Simulation summary

- Sr2AgO2I in R-3m: DFT-r2SCAN (remark: without LO-TO splitting) top zone-centre optical mode 534 cm-1
- Hf2TiSSe5 in Cm, at a pressure of 1.5 GPa: rVV10 DOS within ~0.2 eV of E_F 0.144 states/eV per atom
- Zn3Cu in I4/mmm: DFT-HSE06 (remark: without LO-TO splitting) top zone-centre optical mode 196 cm-1
- YHOSe in P21/m, -4.5% biaxial strain in the (001) plane, other dimensions held: DFT-r2SCAN lowest q = 0 optical phonon frequency ν_opt (minus sign if imaginary) 98.36 cm-1
- SnBr2 in C2/m, at 6 GPa: DFT-HSE06 computed smallest valence-to-conduction band gap at the same k-point 2.163 eV [observed: SnBr2 (Pnma) at ambient pressure: band gap = 3.4 eV]
- CaZnSn in P63mc: DFT-HSE06 DOS within ~0.2 eV of E_F 0.076 states/eV per atom
- ZrVW in P4/nmm, on the lattice of TiVW: DFT-r2SCAN 300 K lattice-scattering resistivity in the basal plane 29.34 micro-ohm cm, phonon contribution to the c-axis resistivity at 300 K 60.30 micro-ohm cm, λ_e-ph 1.179, mean free path of electrons at 300 K 2.369 nm
- Zr3Pb in P63/mmc, lattice fixed to that of Zr3Ga: PET-OMAD-S (machine-learned potential) lowest q = 0 optical phonon frequency ν_opt (minus sign if imaginary) 50.44 cm-1
- TaW3Mo4 in Pmmm: PET-OMat-S (machine-learned potential) lowest q = 0 optical phonon frequency ν_opt (minus sign if imaginary) 98.55 cm-1
- BeMg2ZnS4 in P-42m: DFT-PBEsol static relative permittivity 7.7
- Hf3Ge3N8 in R-3m: DFT-PBEsol elastic tensor component C44 97.23 GPa, ω_max(Γ) of the simulation cell 781.4 cm-1, Poisson's ratio (Voigt–Reuss–Hill average) 0.271, speed of sound (longitudinal, polycrystalline) 6.449 km s⁻¹, polycrystalline transverse sound velocity 3.618 km s⁻¹, elastic-constant Debye temperature T_D 528.6 K
- InAl2NAs2 in P3m1, -3% biaxial strain parallel to (0001): PET-OMAD-S (machine-learned potential) E(ε) − E(0) 19.54 meV/atom, mean in-plane stress (negative in compression) -5.317 GPa
- La2InFeO6 in R-3: MS-PBEl (remark: not the ground state) largest on-site spin moment 2.804 μB
- Ge2Se3 in R-3: rVV10 DOS within ~0.2 eV of E_F 0.687 states/eV per atom
- Ga3AlP2As2 in Amm2: DFT-PBEsol computed smallest valence-to-conduction band gap at the same k-point 1.190 eV
- Cd4Cu in I4/mmm, lattice fixed to that of Au4Cu: BEEF-vdW DOS within ~0.2 eV of E_F 0.342 states/eV per atom
- CaZnMo2O8 in I-4: DFT-HSE06 computed electronic band gap 3.85 eV
- Ag5BrI4 in I4/mmm, +1% biaxial strain in the (110) plane: r2SCAN+D4 computed electronic band gap 1.11 eV
- HfMoS3Te in P3m1, -0.8% biaxial strain in the (0001) plane: DFT-HSE06 DOS within ~0.2 eV of E_F 0.220 states/eV per atom
- Cd2GaBiO6 in R3, lattice fixed to that of Cd2AlBiO6: MACE-MPA-0 (machine-learned potential) lowest q = 0 optical phonon frequency ν_opt (minus sign if imaginary) 92.40 cm-1
- Au2In2TeSe3 in C2: PBEsol+D3(BJ) (remark: doubtful) directional harmonic mean hole mass ⟨1/m_h*⟩⁻¹ 0.743 m0
- YNiZnSi2 in I-4m2: DFT-PBEsol heat of formation -0.72 eV atom⁻¹
- Li2InGaSe4 in I-42m: DFT-PBEsol (remark: doubtful) static relative permittivity 9.3
- MgCu2SiS2TeSe in P1: r2SCAN+D3(BJ) (remark: doubtful: it includes the strain energy of another functional's geometry) MgCu2SiS2Se2–MgCu2SiS2Te2 mixing energy (C2 endmembers as reference) 6.717 meV/atom